Task: estimate the DFT-r2SCAN result for P occupying a lattice site of Si with additional H near the interface between a film of HfO2 and its Si(001) substrate (d = 0.4 Å into Si, interface 1: upper Si(001)/HfO2) (remark: one site in one model; includes a wider rearrangement of the stack; the passivant doesn't stay bonded at the defect; not checked against measurements).
Answer: Eb (positive if bound) vs. H_i at a depth of 7.9 Å in Si, at EF = Ev(Si) 0.56 eV